Task: estimate the r²SCAN+rVV10 result for the reaction Si-H* + MoOCl4 → Si-Cl* + MoHOCl3 on Si(100)-(2×1) with two H per dimer, one on each dimer atom (slab cell with a surface area of 1.18 nm²).
Answer: Si–Cl separation at the saddle point for the bond that forms 2.23 Å, Mo–H separation at the saddle point for the bond that forms 1.80 Å, dTS(Si–H) of the bond cleaved in the reaction 1.86 Å and lower bound on the imaginary frequency of the transition state 74 cm-1

Q: What does r²SCAN+rVV10 give for the etch step (*O)Si(CH3)3 + HCl(g) + H2O(g) → (*O)SiCl(CH3)2 + CH4(g) + H2O(g) (HCl replacing CH3, with H2O as the proton's relay) on SiO2(101) (α-cristobalite) with a trimethylsilyl (TMS) coverage of 2.4 nm⁻², bound through O, and an OH coverage of 2.4 nm⁻² (A = 1.63 nm² per surface cell)?
A: The silicon-chlorine distance in the transition-state geometry, for the bond that forms is 3.53 Å, the oxygen-hydrogen distance in the transition-state geometry, for the bond that forms is 1.03 Å, the carbon-hydrogen distance in the transition-state geometry, for the bond that forms is 1.24 Å, the Cl-H separation at the saddle point (bond broken in the reaction) is 1.84 Å, the O-H separation at the saddle point (bond broken in the reaction) is 1.50 Å and the Si-C separation at the saddle point (bond broken in the reaction) is 2.00 Å.